Simulation summary

With LDA, we obtain for Ag₃AuCa₄Pb₈ (space group I4̄2m) (remark: doubtful: it includes the strain energy of another functional's geometry) an energy of formation of -0.37 eV/atom.
Calculations on BaIr₄Si₄ (space group I4/m) with r2SCAN+SOC (remark: doubtful: it includes the strain energy of another functional's geometry) yield an energy of formation of -0.81 eV/atom.
Calculations on Hf₅In₄Nb₃ (space group Cm) with optB86b-vdW (remark: doubtful: it includes the strain energy of another functional's geometry) yield an energy of formation of -0.09 eV/atom.
With PBEsol, we obtain for Co₃Fe₂Ni₄Pt₃ (space group P1̄) an energy of formation of -0.06 eV/atom.
With BEEF-vdW, we obtain for As₂BiLu₃SbY (space group Pm) (remark: doubtful: it includes the strain energy of another functional's geometry) an energy of formation of -1.10 eV/atom.
With optB88-vdW, we obtain for ordered K₀.₅Na₁.₅O (space group Imma) an energy of formation of -1.39 eV/atom.
With PET-MAD-S 1.6 (machine-learned potential), we obtain for Ge₄Ir (space group Ccce) (remark: doubtful: it relaxed to a cell whose proportions differ from the given one's by over 8%) an energy of formation of -0.07 eV/atom.
With r2SCAN+D4, we obtain for CdLi₂S₄Si (space group I4̄) an energy of formation of -1.19 eV/atom.
Calculations on ordered Cs₀.₅Li₂.₅Bi (space group P3m1) with HSE06 yield an energy of formation of -0.56 eV/atom.
Calculations on ordered CrFe₂Al₀.₂₅Ga₀.₇₅ (space group P4̄3m) with MACE-MPA-0 (machine-learned potential) yield an energy of formation of 0.00 eV/atom.
With PET-MAD-S 1.6+D3(BJ) (machine-learned potential), we obtain for GeSSe (space group Pccm) (remark: doubtful: it relaxed to a cell whose proportions differ from the given one's by over 8%) an energy of formation of -0.34 eV/atom.
With MS-PBEl, we obtain for HfPt₂S₂Se₄ (space group C2/m) (remark: doubtful: it includes the strain energy of another functional's geometry) an energy of formation of -0.70 eV/atom.
Calculations on O₆PbReSrZn (space group I4̄) with r²SCAN yield an energy of formation of -1.94 eV/atom.
Calculations on Mg₂O₈P₂Sr (space group P3̄) with r2SCAN+rVV10 yield an energy of formation of -2.96 eV/atom.
With MACE-MPA-0 (machine-learned potential), we obtain for ordered MnAsSe₂.₅S₁.₅ (space group P1) (remark: doubtful: it includes the strain energy of another functional's geometry) an energy of formation of -0.28 eV/atom.
Calculations on ordered PtSe₀.₂₅S₁.₂₅Te₀.₅ (space group P1) with BEEF-vdW (remark: doubtful: it includes the strain energy of another functional's geometry) yield an energy of formation of -0.30 eV/atom.
With vdW-DF, we obtain for ordered Hf₀.₇₅Zr₀.₂₅Se₀.₂₅Te₁.₇₅ (space group Cm) (remark: doubtful: it includes the strain energy of another functional's geometry) an energy of formation of -0.91 eV/atom.
Calculations on Co₄IrRu (space group Amm2) with HSE06 (remark: doubtful: it includes the strain energy of another functional's geometry) yield an energy of formation of 0.10 eV/atom.
With AM05, we obtain for Ag₅Se (space group P6̄2m) (remark: doubtful: it includes the strain energy of another functional's geometry) an energy of formation of 0.01 eV/atom.
Calculations on In₃NiRh₂ (space group P3̄m1) with PET-OMat-S (machine-learned potential) yield an energy of formation of -0.27 eV/atom.
Calculations on AgFrLi₂S₂ (space group C2/m) with r²SCAN yield an energy of formation of -0.96 eV/atom.
Calculations on MnP-type vanadium monosulfide with vdW-DF-cx (remark: doubtful: it includes the strain energy of another functional's geometry) yield an energy of formation of -1.14 eV/atom. In experiments on VS (phase not stated), the formation enthalpy is -188 kJ/mol (298 K).
Calculations on AlBiHfPt₂Zr (space group I4̄) with PET-MAD-S 1.6 (machine-learned potential) yield an energy of formation of -0.96 eV/atom.
Calculations on Bi2Sb2STe5 (space group Cm) with r2SCAN+D3(BJ) yield an energy of formation of -0.23 eV/atom.
With PBEsol, we obtain for ordered InAs₀.₂Sb₀.₈ (space group R3̄m) an energy of formation of -0.01 eV/atom.
Calculations on AgF (space group P63/mmc) with LDA (remark: doubtful: it includes the strain energy of another functional's geometry) yield an energy of formation of -0.94 eV/atom. Experimentally, AgF (fluorargyrite) has a formation enthalpy of -1.06 eV/atom (298 K).
With r²SCAN, we obtain for P₂SbTi₅ (space group I4/mcm) an energy of formation of -1.06 eV/atom.
Calculations on MoIr2 (space group I41/amd) with vdW-DF-cx (remark: doubtful: it includes the strain energy of another functional's geometry) yield an energy of formation of -0.29 eV/atom.
With HSE06+D3(BJ), we obtain for a 2D sheet of Hf₃S₄Te₂ (space group C2/m) (layer number N = 1) (remark: doubtful: it includes the strain energy of another functional's geometry) an energy of formation of -1.41 eV/atom.
With LDA, we obtain for a 2D sheet of Pt₃S₂Se₆Sn (space group Pm) (layer number N = 1) (remark: doubtful: it includes the strain energy of another functional's geometry) an energy of formation of -0.36 eV/atom.
With rVV10, we obtain for CrO₆Pd₂ (space group C2/m) an energy of formation of -0.93 eV/atom.
With rMS-RPBEl, we obtain for Ga₅Ru₆Ta (space group Cmmm) (remark: doubtful: it includes the strain energy of another functional's geometry) an energy of formation of -0.44 eV/atom.